We ran ωB97X-D3(BJ) on gaseous BMe2Ph⁺ (doublet, cation of: dimethyl(phenyl)borane) and found that its zero-point energy is 4.544 eV.
When gaseous Pd(MeCp)(allyl) (name: (allyl)(methylcyclopentadienyl)palladium) is calculated with ωB97X-D3(BJ), the zero-point energy is 4.986 eV.
We ran ωB97X-D3(BJ) on gaseous WO2(NEt2)2 (name: bis(diethylamido)dioxotungsten) and found that its zero-point energy is 7.802 eV.
We ran ωB97X-D3(BJ) on gaseous LaCl2(NEt2) (name: dichloro(diethylamido)lanthanum) and found that its zero-point energy is 3.820 eV.
When gaseous Ti(C5Me5)H3 (name: trihydrido(pentamethylcyclopentadienyl)titanium) is calculated with ωB97X-D3(BJ), the zero-point energy is 6.615 eV.
When gaseous Fe(OAc)3 (name: tris(acetato)iron) is calculated with ωB97X-D3(BJ), the zero-point energy is 4.217 eV.
When gaseous NbCl5(SMe2)⁻ (doublet, anion of: pentachloro(dimethyl sulfide)niobium) is calculated with ωB97X-D3(BJ), the zero-point energy is 2.303 eV.
When gaseous Cu(acac)(py)⁺ (doublet, cation of: (acetylacetonato)(pyridine)copper) is calculated with ωB97X-D3(BJ), the zero-point energy is 5.617 eV.
When gaseous Nb(O)HEt2⁻ (doublet, rearranged, anion of: diethylhydridooxoniobium) is calculated with ωB97X-D3(BJ), the zero-point energy is 3.665 eV.
We ran ωB97X-D3(BJ) on gaseous LaCl3(py) (name: trichloro(pyridine)lanthanum) and found that its zero-point energy is 2.564 eV.
When gaseous SbCl3(OMe2)⁻ (doublet, in loosely held pieces, anion of: trichloro(dimethyl ether)antimony) is calculated with ωB97X-D3(BJ), the zero-point energy is 2.273 eV.
We ran ωB97X-D3(BJ) on gaseous NbCl4(NEtMe)⁻ (doublet, anion of: tetrachloro(ethylmethylamido)niobium) and found that its zero-point energy is 3.152 eV.
When gaseous Ru(CO)(tBu-dad)⁻ (doublet, anion of: carbonyl(1,4-di-tert-butyl-1,4-diazabutadiene)ruthenium) is calculated with ωB97X-D3(BJ), the zero-point energy is 8.059 eV.
When gaseous TeMe(OtBu)⁻ (doublet, anion of: (tert-butoxo)(methyl)tellurium) is calculated with ωB97X-D3(BJ), the zero-point energy is 4.362 eV.
We ran ωB97X-D3(BJ) on gaseous Mg(OH)(Me-amd)⁺ (doublet, cation of: (N,N'-dimethylacetamidinato)(hydroxo)magnesium) and found that its zero-point energy is 3.903 eV.
When gaseous SeMe(OSiMe3)⁺ (doublet, cation of: methyl(trimethylsiloxo)selenium) is calculated with ωB97X-D3(BJ), the zero-point energy is 4.179 eV.
When gaseous W(CO)4(py)⁺ (doublet, cation of: tetracarbonyl(pyridine)tungsten) is calculated with ωB97X-D3(BJ), the zero-point energy is 3.393 eV.
We ran ωB97X-D3(BJ) on gaseous PdCp2⁻ (doublet, rearranged, anion of: bis(cyclopentadienyl)palladium) and found that its zero-point energy is 4.453 eV.
We ran ωB97X-D3(BJ) on gaseous SbMe2(NiPr2)⁺ (doublet, cation of: (diisopropylamido)dimethylantimony) (remark: the ion is at best metastable) and found that its zero-point energy is 7.327 eV.
When gaseous Cr(CO)4(PF3) (name: tetracarbonyl(trifluorophosphine)chromium) is calculated with ωB97X-D3(BJ), the zero-point energy is 1.230 eV.
When gaseous CoCp(C2Me2) (name: (2-butyne)(cyclopentadienyl)cobalt) is calculated with ωB97X-D3(BJ) (remark: a ground state's spin is unsure), the zero-point energy is 4.673 eV.